First-principles data

Bi2RuFeO6 (space group R-3m) / PBEsol / net moment: 0.60 μB per atom
CuNi (space group P3m1), at p = 8 GPa / LDA / net moment: 0.17 μB per atom
InSnAu$_{2}$Co (space group P3m1), spin-polarized, FM / LDA / net moment: 0.14 μB per atom
wolframite-type MoMnO$_{4}$, with the lattice vectors of MgMoO$_{4}$ / AM05 / net moment: 0.83 μB per atom
Co$_{6}$RhRu$_{3}$ (space group P3m1), uniaxial strain ε = +4.5% along [1$\bar{1}$00] / HSE06 / net moment: 1.51 μB per atom
BiNiPd$_{6}$ (space group P4/mmm), uniaxial strain ε = -1% along [001] / PBEsol / net moment: 0.15 μB per atom
RhBaSbO$_{6}$ (space group P$\bar{3}$1c) / PBEsol / net moment: 0.22 μB per atom
NiLuLiSi (space group F$\bar{4}$3m), with the lattice vectors of LiScNiSi / PBEsol / net moment: 0.00 μB per atom
Cu$_{8}$PtFe$_{2}$ (space group C2/m) / TM / net moment: 0.52 μB per atom
V$_{6}$ON$_{5}$ (space group I4/mmm), with the lattice vectors of Nb$_{6}$ON$_{5}$ / optB86b-vdW / net moment: 0.12 μB per atom
AlGdH$_{6}$ (space group R$\bar{3}$m) / HSE06 / net moment: 0.88 μB per atom
FeCoPd6 (space group P4/mmm), at 10 GPa / PBEsol / net moment: 0.89 μB per atom
Al$_{3}$Ag$_{8}$CoTi$_{4}$ (space group P4/mmm), at p = 8 GPa / r2SCAN+rVV10 / net moment: 0.40 μB per atom
TaFeLaBaO$_{6}$ (space group I$\bar{4}$), uniaxial strain ε = -2.4% along [100] / r²SCAN / net moment: 0.40 μB per atom
ordered HfIrCoIn$_{0.5}$Al$_{0.5}$ (space group P$\bar{4}$m2) / MS0 / net moment: 0.25 μB per atom
MnCu$_{2}$Pt$_{2}$ (space group R$\bar{3}$m) / mBEEF (remark: not the ground state) / net moment: 0.82 μB per atom
infinite-layer FeCaO$_{2}$ (space group P4/mmm) / PBEsol / net moment: 0.70 μB per atom
Ni$_{3}$Fe$_{8}$Mn (space group Pmmm) / WC / net moment: 2.15 μB per atom
TiV2SnS8 (space group P2/m) / LDA / net moment: 0.14 μB per atom
VPd6In (space group P4/mmm) / TM / net moment: 0.10 μB per atom
W2Co2Ni3 (space group Cmmm), spins parallel / PBEsol / net moment: 0.49 μB per atom
CrPdAu6 (space group C2/m) / PBEsol / net moment: 0.51 μB per atom
V$_{3}$S$_{3}$Se$_{2}$Te (space group P3m1) / rev-vdW-DF2 / net moment: 0.25 μB per atom
Cr$_{2}$LuBaO$_{6}$ (space group P1) / PBE+U / net moment: 0.50 μB per atom